DFT results

With HSE06 hybrid DFT, we obtain for Al3PtMg3Ge2 (P-62m) a calculated bandgap energy of 0.00 eV.
With mBEEF, we obtain for a free-standing 2D crystal of ordered Hf0.75Ti0.25S1.25Se0.75 (Cm) (2-layer) a calculated bandgap energy of 0.80 eV.
Calculations on CuTiHf5Te2 (Amm2) with vdW-DF2 yield a calculated bandgap energy of 0.00 eV.
Calculations on the AlGa2Pd4Ca(10-10) surface (R-3m) (slab thickness = 5.0 Å) with HSEsol yield a calculated bandgap energy of 0.00 eV.
With HSEsol+SOC, we obtain for the marcasite-type ruthenium dinitride(100) surface (slab thickness = 6.1 Å) a calculated bandgap energy of 0.00 eV.
Calculations on the CaSrGe(100) surface (P4/nmm) (slab thickness = 17.1 Å) with GW (G₀W₀@r2SCAN) yield a calculated bandgap energy of 0.69 eV.
Calculations on the Ni2Co5Fe(100) surface (I4/mmm) (slab thickness = 3.5 Å) with DFT (PBEsol) yield a calculated bandgap energy of 0.00 eV.
With HSE03, we obtain for the (001) surface of Ca2MgO3 (Immm) (9.8 Å film) a calculated bandgap energy of 2.90 eV.
Calculations on GaNi4Ta (C2/m) with HISS yield a calculated bandgap energy of 0.00 eV.
Calculations on RhLaBa2O6 (Fm-3m) with HSE06 hybrid DFT yield a calculated bandgap energy of 0.00 eV.
With HSEsol, we obtain for GaAuBrI3 (P1) a calculated bandgap energy of 2.88 eV.
Measurements on bulk MgF2 (P42/mnm) find a band gap of 12.2 eV. Calculations on the rutile magnesium difluoride(101) surface (P4_2/mnm) (slab thickness = 12.8 Å) with r2SCAN+D4 yield a calculated bandgap energy of 7.11 eV.
With r2SCAN+D3(BJ), we obtain for a free-standing 2D crystal of Zr2HfS6 (P-31m) (1L) a calculated bandgap energy of 1.56 eV.
Calculations on the NiCoMo(11-20) surface (P3m1) (slab thickness = 6.5 Å) with vdW-DF-cx yield a calculated bandgap energy of 0.00 eV.
With HSE03, we obtain for the GaZn2CuY4(11-20) surface (R-3m) (slab thickness = 7.4 Å) a calculated bandgap energy of 0.00 eV.
With r2SCAN meta-GGA, we obtain for the Al5NiPtBa(100) surface (Imm2) (slab thickness = 6.2 Å) a calculated bandgap energy of 0.00 eV.